DFT results

crystal	system	theory	remark	result
NiSi(100)/Si(111) interface with Bi substituted for Si	0.65×10¹⁴ per cm²	r²SCAN	the contact is strongly strained; the reference site may not be converged; an idealized interface; this method failed its lab check	impurity energy at the interface relative to the Si interior -0.74 eV; interfacial segregation energy relative to bulk NiSi -1.53 eV
Y₂C/AlN(0001̄) contact	-	r2SCAN with HSE06 band edges	this method failed its lab check	n-type Schottky barrier height 1.75 eV; p-type Schottky barrier height 3.86 eV
Hf5Sn3 on AlGaSb2(001)	-	r2SCAN with HSE06 band edges	this method failed its lab check	n-type Schottky barrier height 0.46 eV; p-type Schottky barrier height 0.39 eV
tetragonal AlInP₂(100) [zincblende (110)]/cubic Si(100) heterostructure	-	r2SCAN+rVV10 with HSE06 band edges	-	VBO (AlInP₂ − Si) -0.44 eV; CBO (AlInP₂ − Si) 0.63 eV
ScIr on O-terminated diamond(001)	-	r2SCAN with HSE06 band edges	this method failed its lab check	n-type Schottky barrier height 4.35 eV; p-type Schottky barrier height 0.94 eV
Cmcm Pd3S(001) on I4/mmm Sr3Ti2O7(001)	-	r2SCAN+rVV10	-	shortest film–substrate distance 2.12 Å; interface dipole Δ 2.16 eV
monoclinic TaON(100)/trigonal CaZn₂As₂(0001) junction	-	r2SCAN+rVV10	-	interfacial work of separation 0.63 J/m²; shortest film–substrate distance 2.06 Å; interface dipole Δ 0.22 eV
K0.5Ag0.5NbO3/CaHfO3 on SrTiO3(001)	-	a dielectric-dependent hybrid with spin–orbit coupling	-	VBO (K₀.₅Ag₀.₅NbO₃ − CaHfO₃) 0.752 eV; calculated energy gap of K₀.₅Ag₀.₅NbO₃ 2.588 eV; calculated energy gap of CaHfO₃ 6.712 eV
Fm-3m ZrC(100) on P42/mnm TaO2(100)	-	r2SCAN+rVV10	-	interfacial work of separation 2.10 J/m²; shortest film–substrate distance 2.03 Å; contact potential difference Φ(ZrC) − Φ(TaO₂) -0.70 eV
GaAs₁₋ₓSbₓ (x = 0.9375)/InₓGa₁₋ₓAs (x = 0.875) heterojunction on GaSb(001)	-	HSE06 with spin–orbit coupling	-	CBO (In₀.₈₇₅Ga₀.₁₂₅As − GaAs₀.₀₆₂₅Sb₀.₉₃₇₅) -0.781 eV; VBO (GaAs₀.₀₆₂₅Sb₀.₉₃₇₅ − In₀.₈₇₅Ga₀.₁₂₅As) 0.499 eV; calculated energy gap of GaAs₀.₀₆₂₅Sb₀.₉₃₇₅ 0.500 eV; calculated energy gap of In₀.₈₇₅Ga₀.₁₂₅As 0.218 eV
orthorhombic CaAg(010)/trigonal SrSb₂O₆(101̄2) junction	-	r2SCAN+rVV10	-	shortest film–substrate distance 2.15 Å; interface dipole Δ -1.17 eV
GaN with an a-Ta₀.₆Ca₀.₄O₁.₉ overlayer	-	r2SCAN with hybrid band edges	a learned potential made the glass; this method failed a lab check: barrier for electrons	conduction band discontinuity (Ta₀.₆Ca₀.₄O₁.₉ relative to GaN) 1.803 eV
tetragonal SrNb₄O₆(001)/tetragonal InPS₄(100) junction	-	r2SCAN+rVV10	-	shortest film–substrate distance 2.94 Å; interface dipole Δ -4.05 eV
monoclinic Mg₃P₂O₈(011)/rhombohedral RbNdS₂(101̄4) junction	-	r2SCAN+rVV10	-	interfacial work of separation 0.49 J/m²; shortest film–substrate distance 2.33 Å; interface dipole Δ 1.22 eV
orthorhombic MgSiN₂(010)/hexagonal CdSe(112̄0) junction	-	r2SCAN+rVV10	-	interfacial work of separation 0.79 J/m²; shortest film–substrate distance 2.31 Å; interface dipole Δ -0.96 eV
amorphous Ta0.8Sc0.2O2.3 on 4H-SiC	-	r2SCAN with hybrid band edges	a learned potential made the glass	valence band discontinuity (barrier for holes) 2.168 eV